According to r2SCAN+rVV10, a free-standing (111) slab of polar orthorhombic (Pca21) Hf0.5Zr0.5O2 with 5 cation layers (polar axis c, Hf and Zr in alternate planes, with 1 × (O replaced by 2 Cl) on each face per 45 Å² cell) (remark: not checked against measurements; it may have no barrier to the lower form; only metastable) has a spacing between cation layers 1 and 2 (counted from the polarization's positive face) of 2.978 Å, a spacing between cation layers 2 and 3 (counted from the polarization's positive face) of 2.963 Å, a spacing between cation layers 3 and 4 (counted from the polarization's positive face) of 2.976 Å and a spacing between cation layers 4 and 5 (counted from the polarization's positive face) of 2.985 Å.
At the r2SCAN+rVV10 level, a free-standing (0001) film of 3 cation layers cut from wurtzite (P63mc) AlN (2×2 cell, with 3 × (OH⁻ added on the positive face and H⁺ added on the negative face) per 33 Å² cell) (remark: not checked against measurements) shows a spacing between cation layers 1 and 2 (counted from the polarization's positive face) of 2.700 Å and a spacing between cation layers 2 and 3 (counted from the polarization's positive face) of 2.491 Å.
According to r2SCAN+rVV10, a free-standing (001) slab of polar orthorhombic (Pca21) HfO2 with 6 cation layers (polar axis c, with 1 H2O taken up on each face per 26 Å² cell, faces named by its polarization as cut) (remark: not checked against measurements; the film left that phase as it relaxed, and what it became depends on the search) has a spacing between cation layers 1 and 2 (counted from the polarization's positive face) of 2.297 Å, a spacing between cation layers 2 and 3 (counted from the polarization's positive face) of 2.824 Å, a spacing between cation layers 3 and 4 (counted from the polarization's positive face) of 2.293 Å, a spacing between cation layers 4 and 5 (counted from the polarization's positive face) of 2.824 Å and a spacing between cation layers 5 and 6 (counted from the polarization's positive face) of 2.297 Å.
According to r2SCAN+rVV10, an unsupported (001) thin film of brookite-phase TiO2 with 6 cation layers (indexed on a 9.2 × 5.4 × 5.1 Å cell, with 2 × (O added as a peroxide) on each face per 50 Å² cell) (remark: not checked against measurements) has a spacing between cation layers 1 and 2 (counted from the face with the higher vacuum level) of 2.582 Å, a spacing between cation layers 2 and 3 (counted from the face with the higher vacuum level) of 2.558 Å, a spacing between cation layers 3 and 4 (counted from the face with the higher vacuum level) of 2.563 Å, a spacing between cation layers 4 and 5 (counted from the face with the higher vacuum level) of 2.554 Å and a spacing between cation layers 5 and 6 (counted from the face with the higher vacuum level) of 2.591 Å.
According to r2SCAN+rVV10, a free-standing β-Ga2O3 (100) slab (C2/m phase) with 6 cation layers (indexed on a 12.2 × 3.0 × 5.8 Å cell, 2×1 cell, with 1 NH3 taken up on each face per 35 Å² cell) (remark: not checked against measurements) has a spacing between cation layers 1 and 2 (counted from the surface, mean of both faces) of 2.971 Å, a spacing between cation layers 2 and 3 (counted from the surface, mean of both faces) of 2.950 Å and a spacing between cation layers 3 and 4 (counted from the surface, mean of both faces) of 2.969 Å.
According to r2SCAN+rVV10, a free-standing (111) film of 3 cation layers cut from polar orthorhombic (Pca21) ZrO2 (polar axis c, bare) (remark: not checked against measurements) has a spacing between cation layers 1 and 2 (counted from the polarization's positive face) of 2.933 Å and a spacing between cation layers 2 and 3 (counted from the polarization's positive face) of 2.967 Å.
According to r2SCAN+rVV10, a wurtzite GaN (10-10) slab model (space group P63mc, 6 cation layers, no substrate) (2×1 cell, with 3 H2O taken up on each face per 33 Å² cell) (remark: not checked against measurements) has a spacing between cation layers 1 and 2 (counted from the surface, mean of both faces) of 2.764 Å, a spacing between cation layers 2 and 3 (counted from the surface, mean of both faces) of 2.755 Å and a spacing between cation layers 3 and 4 (counted from the surface, mean of both faces) of 2.755 Å.
At the r2SCAN+rVV10 level, a free-standing α-Al2O3(0001) slab (corundum, R-3c) with 4 cation layers (indexed on a 4.8 × 4.8 × 13.0 Å cell, bare) (remark: not checked against measurements) shows a spacing between cation layers 1 and 2 (counted from the surface, mean of both faces) of 1.728 Å and a spacing between cation layers 2 and 3 (counted from the surface, mean of both faces) of 2.298 Å.
At the r2SCAN+rVV10 level, a free-standing (01-11) film of 6 cation layers cut from hexagonal (P-3m1) La2O3 (indexed on a 3.9 × 3.9 × 6.1 Å cell, at -2% biaxial strain, bare) (remark: not checked against measurements) shows a spacing between cation layers 1 and 2 (counted from the surface, mean of both faces) of 2.992 Å, a spacing between cation layers 2 and 3 (counted from the surface, mean of both faces) of 3.092 Å and a spacing between cation layers 3 and 4 (counted from the surface, mean of both faces) of 3.026 Å.